Compound & Symmetry & System & Theory & Remark & Result \\
\hline
NaTlFe2Se4 & C2 & on the lattice of NaTlFe2S4 & PBEsol+DMFT & - & largest screened d-shell local moment in the paramagnetic phase 3.318 μ_B; largest instantaneous d-shell magnetic moment 3.492 μ_B \\
black phosphorus & - & -0.75% uniaxial strain along [100] & LDA (VWN) & - & D(E) averaged from about 0.2 eV below to about 0.2 eV above E_F 0.040 states/eV per atom \\
cubic AuNi3 & Pm-3m & - & DFT (PBEsol) & - & θ_D^el 369.3 K \\
NiGe & P213 & - & RPA@r²SCAN & - & E_form -0.08 eV/atom \\
tetragonal CdNi2Sc3 & P4/mmm & - & SevenNet-l3i5 (machine-learned potential) & - & single-crystal elastic constant C44 26.89 GPa; ν_H 0.367; aggregate compressional wave velocity V_P 4.627 km/s; transverse elastic wave velocity in the polycrystal 2.121 km/s; θ_D^el 270.1 K \\
tetragonal AuPd2Zn3 & P4/mmm & - & optB86b-vdW & - & D(E) averaged from about 0.2 eV below to about 0.2 eV above E_F 0.295 states/eV per atom \\
trigonal Bi2CsLi5 & P3m1 & - & PET-MAD-S 1.6 (machine-learned potential) & without LO-TO splitting & ω_max(Γ) 421 cm⁻¹ \\
monoclinic Mg2OS3 & P2_1 & - & BLYP & - & E_form -1.18 eV/atom \\